Calculated properties

Task: estimate the PBE result for Mo3CrN4 (P-6m2) (remark: doubtful).
Answer: mean atomic volume 9.6 Å3/atom